DFT results

| formula | symmetry | case | theory | result |
|---|---|---|---|---|
| YbPt | Pm-3m, No. 221 | - | TPSS | electronic density of states near the Fermi level (within about 0.2 eV) 0.260 states/eV per atom; Fermi-surface average of vF 3.041 10⁵ m/s |
| C3H6CrN2O6 | P21/m, No. 11 | at 2 GPa | r2SCAN+rVV10 | cell length a 7.142 Å; length of lattice vector b 6.197 Å; cell parameter along the c axis 7.868 Å; density 2.224 g cm⁻³; average distance from each atom to its closest neighbor 1.193 Å; change in cell volume -9.015 % |
| Ca6IrO | P-31m, No. 162 | - | SevenNet-l3i5 (machine-learned potential) | isotropic shear modulus μ (Hill approximation) 9.81 GPa; modulus of elasticity (Hill average) 26.67 GPa; C11 49.39 GPa; C12 23.26 GPa; C13 15.85 GPa; C33 80.40 GPa |
| VAu6Ni | P4/mmm, No. 123 | - | vdW-DF2 | formation energy per atom 0.09 eV atom⁻¹ |
| Li2SnGeTe4 | Cm, No. 8 | - | DFT (LDA) | average volume per atom 27.8 Å³/atom |
| In3Ga4AlAs8 | Pm | - | PET-OMAD-S (machine-learned potential) | lowest zone-centre optic mode frequency (negative when imaginary) 32.97 cm⁻¹ |
| L21 TiCu2Al | - | - | HSE03 | computed bandgap 0.00 eV |
| Sc2TaMn3 | P4/mmm, No. 123 | - | MACE-MPA-0 (machine-learned potential) | bulk modulus B0 75 GPa |
| C28H18N6 | P-1, No. 2 | - | rVV10 | computed direct gap Eg,dir 0.170 eV |
| Cu2B2SSe3 | P1 | C2 order with 50% unlike pairs | hybrid DFT (HSE06) | cell length a 5.202 Å; length of lattice vector b 5.301 Å; cell parameter along the c axis 5.951 Å; density 5.354 g cm⁻³; average distance from each atom to its closest neighbor 2.077 Å |
| MgSnZnSe3 | P3m1, No. 156 | - | DFT (r2SCAN) | formation energy per atom -0.76 eV atom⁻¹ |
| CoSb2-type iridium pernitride | - | +0.5% uniaxial strain along [010] | HSE12s | computed bandgap 1.04 eV |